MoS2 in the monolayer limit, one impact of a neutral 25 eV F atom, along the surface normal, aim point offset 0.1 Å from the uppermost Mo atom, line of flight 1.77 Å from a top-layer S and 1.80 Å from a second top-layer S, substrate at 0 K, depths positive below the host's highest atom, negative above by r2SCAN molecular dynamics (remark: one trajectory, not a mean) => slab kinetic energy at 108.8 fs 7.62 eV, slab kinetic energy at 653.6 fs 5.98 eV
pristine Cu(111), one impact of a neutral 50 eV Ar atom, incidence ⊥ surface, two top-layer Cu atoms 0.71 and 1.90 Å off the incident axis, slab T = 0 K, depth from the top host atom (+ below, − above) by r2SCAN molecular dynamics (remark: one trajectory, not a mean) => slab kinetic energy at 495.5 fs 7.98 eV
amorphous SiO2 with 2.1 OSiMe3 and 2.1 OH groups per nm², one impact of a neutral 50 eV Ar atom, normal incidence, impact parameters 1.65 Å to H (1.5 Å above the surface) and 0.92 Å to O (1.2 Å below), slab at 0 K, depth measured from the topmost host atom, positive inward by r2SCAN molecular dynamics (remark: the total energy wasn't well conserved; one trajectory, not a mean; a learned potential made the glass) => slab kinetic energy at 26.2 fs 1.36 eV, slab kinetic energy at 29.8 fs 5.37 eV, slab kinetic energy at 73.1 fs 17.79 eV, slab kinetic energy at 162.6 fs 20.25 eV, slab kinetic energy at 278.9 fs 17.49 eV, slab kinetic energy at 393.7 fs 14.91 eV
bare Si(111), with adatoms and rest atoms (2×2), one impact of a neutral 25 eV Ar atom, incident along the surface normal, on a trajectory passing 1.28 Å from the Si atom 1.3 Å below the top and 1.35 Å from the Si atom 1.8 Å below the top, substrate at 0 K, depth measured down from the topmost host atom, negative above it by r2SCAN molecular dynamics (remark: one trajectory, not a mean) => slab kinetic energy at 330.2 fs 4.47 eV, slab kinetic energy at 540.2 fs 4.61 eV
initially bare Ru(0001), after adding 15.9 O per nm², one impact of a neutral 25 eV Ar atom, incident along the normal, on a line that passes 0.79 Å from O 1.2 Å above the top and 0.77 Å from Ru at the top, slab at 0 K, depths below the host's highest atom, negative above it by r2SCAN molecular dynamics (remark: one trajectory, not a mean) => slab kinetic energy at 56.9 fs 8.06 eV, slab kinetic energy at 71.9 fs 5.66 eV, slab kinetic energy at 86.9 fs 9.26 eV, slab kinetic energy at 101.7 fs 5.85 eV, slab kinetic energy at 142.2 fs 8.42 eV, slab kinetic energy at 469.6 fs 6.69 eV
reconstructed a-Al2O3 surface with F, one impact of a neutral 50 eV Ar atom, normal-incidence trajectory aimed 0.1 Å off the highest atom (F), 0.07 Å from F at height 1.3 Å above the top and 0.98 Å from top-level Al, slab at 0 K, depths from the highest host atom, positive downward by r2SCAN molecular dynamics (remark: one trajectory, not a mean; a learned potential made the glass) => slab kinetic energy at 38.6 fs 36.55 eV, slab kinetic energy at 56.5 fs 26.82 eV, slab kinetic energy at 107.3 fs 16.52 eV, slab kinetic energy at 198 fs 15.87 eV, slab kinetic energy at 278.7 fs 13.25 eV, slab kinetic energy at 332.7 fs 11.87 eV
Mo(110)(2×1)-O at half-monolayer coverage, threefold-hollow sites, one impact of a neutral 25 eV Ar atom, incident along the normal, on a line that passes 0.97 Å from Mo 0.1 Å below the top and 1.70 Å from Mo at the top, slab at 0 K, depths below the host's highest atom, negative above it by r2SCAN molecular dynamics (remark: one trajectory, not a mean) => slab kinetic energy at 148.8 fs 5.29 eV, slab kinetic energy at 316.8 fs 5.07 eV